Simulation summary

KCuZrS₃ [Cmcm] was studied in r²SCAN+rVV10, where its total magnetic moment per atom equals 0.00 μB/atom.
Within r²SCAN, a Sc₃InO₂(101) slab [Pmmn] is found to have a workfunction of 3.51 eV.
Within r²SCAN, Mo4FeB3 [I4/mcm] is found to have an atomic volume of 11.1 Å³ per atom.
MgCd₂Te₃ [Imm2] (temperature: 300) was studied in r²SCAN, where its r2SCAN-BTE phonon thermal conductivity at 300 K, maximised over all directions equals 5.31 W/(m·K), its lattice contribution to the thermal conductivity at 300 K (directional average, single isotope per element, r2SCAN + BTE) equals 5.05 W/(m·K), its relative weight of four-phonon processes in the scattering of heat-conducting phonons at 300 K (r2SCAN Boltzmann transport) equals 21.8 %, its phonon mean free path at 50% cumulative lattice thermal conductivity at 300 K (BTE, r2SCAN) equals 193.0 nm, its a-axis lattice thermal conductivity at 300 K (r2SCAN, phonon BTE) equals 5.31 W/(m·K) and its lattice thermal conductivity along the b axis at 300 K (BTE, r2SCAN) equals 4.68 W/(m·K).